Calculated properties

* trigonal RbPbScCl₆ (space group P-31c, no. 163): r²SCAN+rVV10 shifted to the HSE06 gap RI at 589 nm (polarization ⊥ c) 1.83, refractive index along the c axis at 589 nm 1.76
* Ta7Nb5 (space group Immm): r2SCAN imaginary part of the interband dielectric function at 0.5 eV 17, imaginary part of the interband dielectric function at 0.75 eV 7.4, imaginary part of the interband dielectric function at 1 eV 7.1, imaginary part of the interband dielectric function at 1.25 eV 8.6, imaginary part of the interband dielectric function at 1.5 eV 8.7, imaginary part of the interband dielectric function at 2 eV 8.7
* orthorhombic VPd₂Au (space group Cmcm, no. 63): r2SCAN average Bader charge of V 1.29 e, average Bader charge of Pd -0.35 e, average Bader charge of Au -0.58 e
* Mg6ZnBi (space group Amm2): r2SCAN Bi quadrupolar coupling magnitude 158 MHz, highest-frequency Bi NQR line 24.3 MHz
* tetragonal Ti₂VFe₅B₂ (space group P4/mbm, no. 127): r2SCAN V quadrupolar coupling magnitude 1.40 MHz, highest-frequency V NQR line 0.300 MHz, EFG tensor eigenvalue V_zz for B -0.02 ×10²¹ V/m²
* monoclinic Cs₂YbP₂O₇ (space group Cm, no. 8): r²SCAN shifted to the HSE06 gap long-wavelength index of refraction 1.68, electronic contribution to the dielectric constant 2.81, n(589 nm) 1.72, zero-frequency electronic birefringence Δn(0) 0.025, birefringence (λ = 589 nm) 0.027, threshold energy for direct absorption of 1 per micrometer 2.49 eV
* Hf4Al2CN (space group P-3m1): r2SCAN imaginary part of the interband dielectric function at 3 eV 17, imaginary part of the interband dielectric function at 5 eV 8.1
* tetragonal Mg₂CdZnS₄ (space group I-42m, no. 121): GW (G0W0@r²SCAN) computed band gap 4.07 eV